Computed values

r2SCAN meta-GGA run on Zr2RhPd (space group P4/mmm, No. 123) finished: ΔHf = -0.7 eV atom⁻¹
r2SCAN meta-GGA run on MgRhPdH5 (space group P4mm) finished: ΔHf = -0.2 eV atom⁻¹
r2SCAN meta-GGA run on AsP3 (space group R3, No. 146) finished: ΔHf = 0.1 eV atom⁻¹
r²SCAN+rVV10 run on Rb2Hg(TeO3)2 (space group R-3m) finished: ΔHf = -1.3 eV atom⁻¹